Simulation summary

Calculations on ZnIn$_{2}$Te$_{4}$ (zinc indium telluride) in #121 with r2SCAN meta-GGA yield a mass density of 5.54 g cm⁻³, an energy relative to competing phases of -21 meV atom⁻¹ and an atomisation energy per atom of 2.70 eV per atom. Measurements on ZnIn2Te4 (defect chalcopyrite, I-4) find a density of 5.83 g/cm³.
With r2SCAN+rVV10, we obtain for KSnBr$_{3}$ (potassium tin bromide) in #148 a mass density of 3.48 g cm⁻³ and an atomisation energy per atom of 3.03 eV per atom.
With r2SCAN+rVV10, we obtain for BaHfTe$_{4}$ (barium hafnium telluride) in #12 a mass density of 6.93 g cm⁻³, an energy relative to competing phases of 157 meV atom⁻¹, an atomisation energy per atom of 4.20 eV per atom and a N(E$_{F}$) of 0.39 per eV per atom.
With r2SCAN meta-GGA, we obtain for CaAlB3O7 in Cmme a mass density of 3.45 g cm⁻³, an energy relative to competing phases of -5 meV atom⁻¹ and an atomisation energy per atom of 6.63 eV per atom. When CaAlB3O7 (Cmme) is measured, the density is 3.44 g/cm³ (johachidolite).
Calculations on CsCu$_{2}$S$_{2}$ (cesium copper sulfide) in #139 with r2SCAN meta-GGA yield a mass density of 4.98 g cm⁻³, an energy relative to competing phases of -9 meV atom⁻¹, an atomisation energy per atom of 3.58 eV per atom and a N(E$_{F}$) of 0.61 per eV per atom.
With r2SCAN meta-GGA, we obtain for Zr$_{3}$Mo$_{2}$Al$_{3}$B (zirconium molybdenum aluminum boride) in #193 a mass density of 6.16 g cm⁻³, an energy relative to competing phases of 45 meV atom⁻¹, an atomisation energy per atom of 5.53 eV per atom and a N(E$_{F}$) of 0.55 per eV per atom.
Calculations on KBH$_{4}$ in #115 with r2SCAN meta-GGA yield a mass density of 1.25 g cm⁻³, an energy relative to competing phases of 68 meV atom⁻¹ and an atomisation energy per atom of 3.12 eV per atom. When KBH4 (Fm-3m) is measured, the density is 1.17 g/cm³.
Calculations on MnZn2P2 in P-3m1 with r2SCAN+rVV10 yield a mass density of 4.94 g cm⁻³, an energy relative to competing phases of 66 meV atom⁻¹ and an atomisation energy per atom of 3.08 eV per atom.